Calculations on rhombohedral Br1 La4 Ni15 (R-3m) with r2SCAN (remark: the magnetic order is undecided) yield a largest atomic moment of 0.48 μB, a magnetisation of 0.00 T, a size of the spin polarisation at Fermi level of 0.00 % and a lead of parallel spins over the best other order of -2 meV per magnetic atom. With r2SCAN, we obtain for monoclinic Bi7 C20 In9 Pb4 Te1 Ti8 Zr28 (Cm) an energy of formation of -0.75 eV per atom. Calculations on orthorhombic Bi4 Ni2 Pb3 (Pmn2_1) with r2SCAN yield a density of 10.11 g/cm³, an energy above competing phases of 50 meV/atom, a cohesive energy of 2.96 eV/atom and a states at Fermi level of 0.43 per eV per atom. Calculations on H at an interstitial site (H_i) in cubic Mg1 Tb1 (Pm-3m) with r2SCAN (remark: 4f moments left out) yield a binding energy of one added H atom of 0.67 eV, a volume that one added H atom takes up of -2.8 Å³ and a change of the cell's net moment with one H atom added of 0.60 μB. With r2SCAN, we obtain for monoclinic Ag1 Al9 P4 Se8 (C2) a volume of 23.2 Å³ per atom. When BaSiF6 (R-3m) is measured, the density is 4.29 g/cm³ (rhombohedral). Calculations on BaSiF6 (R-3m) with r2SCAN yield a density of 4.44 g/cm³, an energy above competing phases of -159 meV/atom and a cohesive energy of 5.34 eV/atom. Calculations on trigonal Ra1 Se4 Zn3 (P3_121) with r²SCAN+rVV10 yield a net moment of 0.00 μB per atom. Calculations on monoclinic As2 Cs1 Ga1 Li1 Rb1 (C2/m) with HSE06+D3 yield a theoretical band gap of 1.71 eV. With r2SCAN, we obtain for BaAc2Al2TiO9 (Cmmm) a net moment of 0.00 μB per atom. In experiments on Cu3 Sn1 (phase not stated), the formation enthalpy is -8 kcal/mol, or -0.0867 eV/atom. With r2SCAN, we obtain for cubic Cu3 Sn1 (Pm-3m) an energy of formation of 0.07 eV per atom. With r2SCAN, we obtain for the (201) surface of TiFeSb (Pnma) a work function of 4.02 eV. With HSE06, we obtain for CaTa2O6 (Pnma) a theoretical least direct gap of 5.11 eV, a density of 7.38 g/cm³ and an energy above competing phases of -25 meV/atom. With r²SCAN+rVV10, we obtain for hexagonal Sb1 Se6 Ta3 (P6_322) a net moment of 0.00 μB per atom. With r2SCAN, we obtain for orthorhombic C1 Hf3 N4 Sc2 (Cmcm) a shear modulus of 189 GPa and a Young's modulus of 452 GPa. With r²SCAN+rVV10, we obtain for tetragonal Ca3 Mg2 Ru2 Si2 (I4/mmm) a density of 3.34 g/cm³, an energy above competing phases of 41 meV/atom, a cohesive energy of 4.17 eV/atom and a states at Fermi level of 0.53 per eV per atom. Calculations on tetragonal Cd2 Cu4 Mn1 Ti6 (I4/mmm) with r2SCAN yield a shear modulus of 52 GPa and a Young's modulus of 136 GPa.